compound; case; functional; remark; C 1s BE shift from C bound to 2 H, C and Al in gas-phase TEAl [eV]; initial-state part of the C 1s shift (relative to C bonded to 2 H, C and Al in gaseous AlEt3) [eV]; final-state (screening) part of the C 1s shift (relative to C bonded to 2 H, C and Al in gaseous AlEt3) [eV]
dehydrated amorphous SiO₂ with strained, exposed Si sites and 1.4 free OH/nm²; "C atom (in C2H5; bonded to 2 H and C, and to Si of the surface) of reacted AlEt3 (split into C4H10Al (on O) and C2H5 (on Si)), at a coverage of 0.69/nm²"; r²SCAN ΔSCF on r²SCAN+rVV10 geometries; "not checked against measurements; one small patch, and a learned potential made the glass; the surface is metastable, as it has a lower form; other products may be lower"; 0.91; 1.49; -0.58